DFT results

intermetallic ZrFe$_{3}$ (space group R$\bar{3}$m, #166)
functional: r²SCAN
heat of formation: -0.14 eV/atom

intermetallic Sr$_{3}$Au$_{3}$Al$_{2}$ (space group Cmcm, #63)
functional: r²SCAN
heat of formation: -0.69 eV/atom

intermetallic CaLaCu$_{4}$ (space group Imm2, #44)
functional: r²SCAN
heat of formation: -0.14 eV/atom

gadolinium scandium oxide Gd$_{3}$Sc$_{5}$O$_{12}$ (space group Ia$\bar{3}$d, #230)
functional: r²SCAN
heat of formation: -3.72 eV/atom

eta′-Sn$_{5}$Cu$_{6}$
functional: r²SCAN
heat of formation: 0.02 eV/atom
experiment: formation enthalpy = -77.4 kJ/mol (η', 298 K)

intermetallic AcAgBi$_{2}$ (space group P4/nmm, #129)
functional: r2SCAN+rVV10
heat of formation: -0.68 eV/atom

Ti3N (space group R-3c)
functional: r²SCAN
heat of formation: -1.07 eV/atom

potassium palladium selenide K$_{2}$Pd$_{3}$Se$_{4}$ (space group Fddd, #70)
functional: r²SCAN
heat of formation: -0.81 eV/atom

cubic cadmium indium sulfide
functional: r²SCAN
heat of formation: -0.81 eV/atom

hafnium antimonide Hf$_{3}$Sb (space group I$\bar{4}$, #82), no spin
functional: r²SCAN
heat of formation: -0.44 eV/atom

sodium cerium selenide NaCeSe$_{2}$ (space group R$\bar{3}$m, #166)
functional: r²SCAN
heat of formation: -1.98 eV/atom

Cr$_{7}$Mg$_{16}$N$_{24}$Te (space group Pm, #6)
functional: r²SCAN
heat of formation: -0.78 eV/atom

intermetallic YMnAl (space group Imma, #74)
functional: r2SCAN+rVV10
heat of formation: -0.38 eV/atom

Ba$_{3}$OTe$_{2}$ (space group Pnma, #62)
functional: r2SCAN+rVV10
heat of formation: -2.34 eV/atom

Pr$_{2}$SiN$_{3}$ (space group Cmce, #64)
functional: r²SCAN
heat of formation: -1.44 eV/atom

intermetallic Zr$_{3}$Ga$_{2}$ (space group P4/mbm, #127)
functional: r²SCAN
heat of formation: -0.62 eV/atom